Computed values

Formula & Case & Method & Remark & ε(+1/0) above the valence band of orthorhombic-phase HfO$_{2}$ [eV] \\
\hline
H interstitial near the o-HfO$_{2}$(100)/a-SiO$_{2}$ interface & 0.8 Å from interface 2 in a-SiO$_{2}$, bonded to 1 O for q = +1 and to 2 Hf for q = -1 & DFT-r2SCAN & one site in one model; one charge is only metastable; the H stays a proton, with its electrons on the stack's own atoms; the same calculation in HSE06 missed its lab check & 5.37 \\